{"formula": "SrHf3N4", "sg": "P63/mmc", "case": "As substituting for N (6-fold site), 1 in 24", "xc": "r²SCAN", "a-axis lattice constant [angstrom]": 3.287, "c-axis length [angstrom]": 22.52, "⟨d⟩ from the doped site to its 6 NNs [angstrom]": 2.542, "change in average atomic volume [%]": 2.928}
{"formula": "trigonal Sc9Mg3O2", "sg": "P-3m1, No. 164", "case": "Zn(Mg) (site 1 of 2), 1 in every 6 substituted", "xc": "HSE06", "electronic density of states near the Fermi level (within about 0.4 eV) [states/eV per atom]": 0.640}
{"formula": "tetragonal Zn2CdMg2Te5", "sg": "I-4m2, No. 119", "xc": "HSE06", "calculated smallest direct gap [eV]": 2.239}
{"formula": "orthorhombic CuKS", "sg": "Pnma, No. 62", "xc": "GGA-PBEsol", "compression modulus [GPa]": 19}
{"formula": "tetragonal FeMoBaP2(100) surface", "sg": "I-4m2, No. 119", "case": "3.9 Å slab", "xc": "r²SCAN", "remark": "doubtful: it includes the strain energy of another functional's geometry", "surface formation energy [J/m^2]": 1.30}
{"formula": "cubic BiHgBaRb(110) surface", "sg": "F-43m, No. 216", "case": "5.9 Å slab", "xc": "HSE06", "ionization energy [eV]": 3.03}
{"formula": "FeRh4ZnIn2", "sg": "P4/mmm", "case": "Sn substituting for In (site 1 of 2), 25% Sn", "xc": "GGA-PBEsol", "electronic density of states near the Fermi level (within about 0.4 eV) [states/eV per atom]": 0.605, "spin polarization P close to the Fermi level [%]": -56.93, "net spin magnetization integrated over the cell [μB]": 8.484, "largest local spin magnetic moment μ_spin [μB]": 3.275}
{"formula": "LaFAt2", "sg": "R3m", "xc": "r2SCAN+rVV10+SOC", "conduction-band effective mass [m0]": 0.93}
{"formula": "hexagonal In3CuCa3Si2", "sg": "P-62m, No. 189", "xc": "r²SCAN", "electronic density of states near the Fermi level (within about 0.2 eV) [states/eV per atom]": 0.218}
{"formula": "Pb2CdSnTe4", "sg": "P4mm", "case": "Bi substituting for Te (next to 1 Cd, 1 Pb and 4 Sn), 1 in 16", "xc": "MACE-MPA-0 (machine-learned potential)", "substitution energy E_sub [eV]": 0.93}
{"formula": "monoclinic Al3Sc2Ge2(100) surface", "sg": "C2/m, No. 12", "case": "9.6 Å slab", "xc": "r2SCAN+SOC", "calculated E_gap [eV]": 0.00}
{"formula": "monoclinic SnNiTiS3", "sg": "P21/m, No. 11", "xc": "rVV10", "compression modulus [GPa]": 45}
{"formula": "La6PtSe3S2", "sg": "P-1", "case": "neutral Pt-on-S antisite, 36-atom cell, from the pure elements", "xc": "HSE06", "remark": "doubtful: it includes the strain energy of another functional's geometry", "energy of formation [eV]": 2.51}
{"formula": "trigonal TiHf2SiC4(11-20) surface", "sg": "P3m1, No. 156", "case": "5.1 Å slab", "xc": "GGA-PBEsol", "ionization energy [eV]": 3.30}
{"formula": "tetragonal Al4Ni2RhIr(110) surface", "sg": "P4/mmm, No. 123", "case": "10.4 Å slab", "xc": "GGA-PBEsol", "electronic density of states near the Fermi level (within about 0.2 eV) [states/eV per atom]": 0.439}
{"formula": "monoclinic Ca4SrBaO6", "sg": "C2/m, No. 12", "xc": "MACE-MPA-0 (machine-learned potential)", "mean atomic volume [Å3/atom]": 15.9}
{"formula": "V4W4Sn", "sg": "Imm2", "xc": "r²SCAN", "heat of formation [eV atom⁻¹]": 0.05}
{"formula": "hexagonal WTaGe", "sg": "P-62m, No. 189", "xc": "r²SCAN", "a-axis lattice constant [angstrom]": 7.052, "c-axis length [angstrom]": 3.328, "mass density [g/cc]": 15.21, "average nearest-neighbour interatomic distance [angstrom]": 2.601, "shortest interatomic distance [angstrom]": 2.491}
{"formula": "monoclinic ZnTi2O", "sg": "P21/m, No. 11", "xc": "r2SCAN+D3(BJ)-ATM", "electronic density of states near the Fermi level (within about 0.4 eV) [states/eV per atom]": 0.638}
{"formula": "Rb2MnSe2", "sg": "Ibam", "case": "neutral Rb interstitial, 30-atom cell", "xc": "r2SCAN+rVV10", "remark": "not the ground state; doubtful: the moment doesn't fit the electron count, so bands are partly filled on this k-mesh", "net spin magnetization integrated over the cell [μB]": 29.11, "largest local spin magnetic moment μ_spin [μB]": 4.407}
{"formula": "K2PdS2", "sg": "Pbam", "case": "(100) surface, 10.2 Å film", "xc": "PET-OMAD-S (machine-learned potential)", "surface formation energy [J/m^2]": 0.54}
{"formula": "tetragonal MoHfN(110) surface", "sg": "P4/nmm, No. 129", "case": "9.0 Å slab", "xc": "r²SCAN", "average nearest-neighbour interatomic distance [angstrom]": 2.185, "height difference between the highest and lowest nuclei in the film [angstrom]": 6.828, "shortest interatomic distance [angstrom]": 2.122}
{"formula": "monoclinic AlPt5(100) surface", "sg": "C2/m, No. 12", "case": "11.5 Å slab", "xc": "r²SCAN", "surface formation energy [J/m^2]": 1.70}
{"formula": "Ir3Pt", "sg": "P4/mmm", "case": "(110) surface, 7.7 Å film", "xc": "r2SCAN+SOC", "electronic density of states near the Fermi level (within about 0.2 eV) [states/eV per atom]": 1.276}